Calculated properties

We ran DFT-PBEsol on anti-site disordering in titanium trialuminide (I4/mmm, no. 139) (D0₂₂ long-range order S = 0.75, where S = 1 is the ordered compound and S = 0 the random solid solution) and found that its d_min(Ti–Ti) is 2.73 Å, its smallest separation between any titanium atom and its nearest aluminum neighbour is 2.64 Å and its d_min(Al–Al) is 2.68 Å.